Calculations on P$_8$SeS$_5$ (C2/m, monoclinic) with vdW-DF-C09 (remark: doubtful: it includes the strain energy of another functional's geometry) yield a formation energy of -0.1 eV per atom.
With DFT (PBEsol), we obtain for potassium samarium sulfide (KSmS$_2$) (R-3m, rhombohedral) a formation energy of -1.7 eV per atom.
Calculations on V$_5$WFe$_4$ intermetallic (P4/mmm, tetragonal) with rVV10 yield a formation energy of -0.1 eV per atom.
With AM05, we obtain for La2NBi (P4/nmm) (remark: doubtful: it includes the strain energy of another functional's geometry) a formation energy of -1.2 eV per atom.